DFT results

FeNaI4 (space group I-4, tetragonal) was studied in r2SCAN+U+rVV10, where its mean Bader charge on sodium atoms equals 0.86 e, its mean Bader charge on iron atoms equals 1.15 e and its mean Bader charge on iodine atoms equals -0.50 e.
Within r2SCAN meta-GGA, MoMnNi2P4 (space group Pmm2) is found to have a mean Bader charge on molybdenum atoms of 0.91 e, a mean Bader charge on manganese atoms of 0.76 e, a mean Bader charge on nickel atoms of 0.22 e and a mean Bader charge on phosphorus atoms of -0.53 e.
pyrochlore Pt2Y2O7 was studied in r2SCAN meta-GGA, where its mean Bader charge on yttrium atoms equals 2.27 e, its mean Bader charge on platinum atoms equals 1.63 e and its mean Bader charge on oxygen atoms equals -1.11 e.
PtLa2Si2 (space group C2/m, monoclinic) was studied in r2SCAN meta-GGA, where its mean Bader charge on lanthanum atoms equals 1.39 e, its mean Bader charge on platinum atoms equals -1.77 e and its mean Bader charge on silicon atoms equals -0.51 e.
Na3AlS3 (space group P21/c) was studied in r2SCAN meta-GGA, where its mean Bader charge on sodium atoms equals 0.86 e, its mean Bader charge on aluminum atoms equals 2.34 e and its mean Bader charge on sulfur atoms equals -1.64 e.
Within r2SCAN meta-GGA, AuSr3Ba (space group Pm-3m, cubic) is found to have a mean Bader charge on barium atoms of 0.38 e, a mean Bader charge on strontium atoms of 0.71 e and a mean Bader charge on gold atoms of -2.51 e.
Within r2SCAN meta-GGA, Ba2UO2(PO4)2 (space group C2/m) is found to have a mean Bader charge on barium atoms of 1.71 e, a mean Bader charge on uranium atoms of 3.07 e, a mean Bader charge on phosphorus atoms of 3.86 e and a mean Bader charge on oxygen atoms of -1.42 e.
PdIrLa2 (space group P21/m, monoclinic) was studied in r2SCAN meta-GGA, where its mean Bader charge on lanthanum atoms equals 1.40 e, its mean Bader charge on iridium atoms equals -1.65 e and its mean Bader charge on palladium atoms equals -1.14 e.
Within r2SCAN meta-GGA, Al3Sc7 (space group Immm, orthorhombic) is found to have a mean Bader charge on scandium atoms of 1.09 e and a mean Bader charge on aluminum atoms of -2.39 e.
YbCu4Al8 (space group I4/mmm) was studied in r2SCAN meta-GGA, where its mean Bader charge on ytterbium atoms equals 1.26 e, its mean Bader charge on copper atoms equals -1.51 e and its mean Bader charge on aluminum atoms equals 0.60 e.
Within r2SCAN+rVV10, Y4Sb3S (space group Cmmm) is found to have a mean Bader charge on yttrium atoms of 1.74 e, a mean Bader charge on antimony atoms of -1.79 e and a mean Bader charge on sulfur atoms of -1.58 e.
Within r2SCAN meta-GGA, AlLi2Na3Si2O8 (space group Cmce, orthorhombic) is found to have a mean Bader charge on sodium atoms of 0.88 e, a mean Bader charge on lithium atoms of 0.90 e, a mean Bader charge on aluminum atoms of 2.57 e, a mean Bader charge on silicon atoms of 3.31 e and a mean Bader charge on oxygen atoms of -1.70 e.
Ba2OI2 (space group Ibam, orthorhombic) was studied in r2SCAN+rVV10, where its mean Bader charge on barium atoms equals 1.50 e, its mean Bader charge on oxygen atoms equals -1.43 e and its mean Bader charge on iodine atoms equals -0.79 e.
Within r2SCAN meta-GGA, RhNi4La2Sb3 (space group P-4m2, tetragonal) is found to have a mean Bader charge on lanthanum atoms of 1.55 e, a mean Bader charge on nickel atoms of -0.34 e, a mean Bader charge on rhodium atoms of -0.63 e and a mean Bader charge on antimony atoms of -0.37 e.
Within r2SCAN meta-GGA, SnCrCuS4 (space group Imma, orthorhombic) is found to have a mean Bader charge on copper atoms of 0.60 e, a mean Bader charge on chromium atoms of 1.41 e, a mean Bader charge on tin atoms of 1.68 e and a mean Bader charge on sulfur atoms of -0.92 e.
RhCo5Hf6 (space group C2/m, monoclinic) was studied in r2SCAN meta-GGA, where its mean Bader charge on hafnium atoms equals 1.43 e, its mean Bader charge on cobalt atoms equals -1.40 e and its mean Bader charge on rhodium atoms equals -1.57 e.
Within r2SCAN meta-GGA, Au6ScY2 (space group C2/m, monoclinic) is found to have a mean Bader charge on yttrium atoms of 1.80 e, a mean Bader charge on scandium atoms of 1.70 e and a mean Bader charge on gold atoms of -0.88 e.
Within r2SCAN meta-GGA, Sn3Ga3In (space group R-3, rhombohedral) is found to have a mean Bader charge on indium atoms of 0.25 e, a mean Bader charge on gallium atoms of -0.12 e and a mean Bader charge on tin atoms of 0.04 e.
Within r2SCAN meta-GGA, NbYbF7 (space group P21/m, monoclinic) is found to have a mean Bader charge on ytterbium atoms of 2.13 e, a mean Bader charge on niobium atoms of 2.94 e and a mean Bader charge on fluorine atoms of -0.73 e.
PtFeSc4 (space group C2/c, monoclinic) was studied in r2SCAN meta-GGA, where its mean Bader charge on scandium atoms equals 1.31 e, its mean Bader charge on iron atoms equals -2.25 e and its mean Bader charge on platinum atoms equals -3.01 e.
Hf7As2P2 (space group Imm2, orthorhombic) was studied in r2SCAN meta-GGA, where its mean Bader charge on hafnium atoms equals 1.09 e, its mean Bader charge on arsenic atoms equals -1.77 e and its mean Bader charge on phosphorus atoms equals -2.03 e.
Within r2SCAN meta-GGA, Cd5OS4 (space group I-4m2) is found to have a mean Bader charge on cadmium atoms of 0.99 e, a mean Bader charge on oxygen atoms of -1.20 e and a mean Bader charge on sulfur atoms of -0.94 e.
Ir3CaSi2 (space group P6/mmm, hexagonal) was studied in r2SCAN meta-GGA, where its mean Bader charge on calcium atoms equals 1.47 e, its mean Bader charge on iridium atoms equals -1.24 e and its mean Bader charge on silicon atoms equals 1.12 e.
Within r2SCAN+rVV10, C7H4FO5PZn2 (space group P21/c) is found to have a mean Bader charge on zinc atoms of 1.44 e, a mean Bader charge on hydrogen atoms of 0.08 e, a mean Bader charge on carbon atoms of 0.13 e, a mean Bader charge on phosphorus atoms of 3.69 e, a mean Bader charge on oxygen atoms of -1.40 e and a mean Bader charge on fluorine atoms of -0.78 e.